Simulation summary

TlCu4Se3 (Pnnm) by DFT-r2SCAN => calculated band gap 0.00 eV